Calculations on In2GaAlAs4 (R3m) with r²SCANh yield a computed smallest direct gap of 0.875 eV. Calculations on monoclinic Na<sub>4</sub>SiGeO<sub>6</sub> (No. 8) (at p = 6 GPa) with PBEsol+D3(BJ)-ATM yield a computed smallest direct gap of 4.128 eV. With hybrid DFT (HSE06), we obtain for HfSnS4 (P3m1) a computed smallest direct gap of 2.560 eV. Calculations on trigonal In<sub>9</sub>Al<sub>2</sub>GaTe<sub>3</sub>Se<sub>9</sub> (No. 157) ((0001) biaxial strain, ε = +2%) with r²SCAN+D3(BJ)-ATM yield a computed smallest direct gap of 0.581 eV. With HSE06@PBE, we obtain for trigonal ordered ZnS<sub>0.5</sub>Se<sub>0.5</sub> (No. 156) (uniaxial strain ∥ [11-20]: -1.5%) a computed smallest direct gap of 2.336 eV. With HSE06+D4, we obtain for monoclinic ordered Mg<sub>0.125</sub>Zn<sub>0.875</sub>O (No. 6) (uniaxial strain ∥ [010]: +0.8%) a computed smallest direct gap of 2.655 eV. Calculations on α-quartz GeO2 (P3221) with hybrid DFT (HSE06) yield a computed smallest direct gap of 5.351 eV. Measurements on it find a band gap of 6.6 eV (hexagonal, quartz type). Calculations on Cu3AsS3 (R3c) with PBE0 yield a computed smallest direct gap of 3.103 eV. When Cu3AsS3 (I-43m) is measured, the band gap is 1.0 eV (approximate). With HSE06@PBE, we obtain for SnSiO4 (I-4) (+1% biaxial strain in the (110) plane) a computed smallest direct gap of 5.316 eV. With DFT-PBEsol, we obtain for trigonal Cd<sub>6</sub>SSe<sub>2</sub>Te<sub>3</sub> (No. 156) (keeping the Hg<sub>6</sub>SSe<sub>2</sub>Te<sub>3</sub> lattice) (remark: doubtful: the gap is so narrow that the bands may be crossed or inverted) a computed smallest direct gap of 0.032 eV. Calculations on a sheet of Ti2S3Se (+2% uniaxial strain along a shortest lattice vector) with revPBE yield a computed smallest direct gap of 0.714 eV. Calculations on orthorhombic Y<sub>3</sub>ReO<sub>8</sub> (No. 63) with DFT (r2SCAN) yield a computed smallest direct gap of 2.127 eV.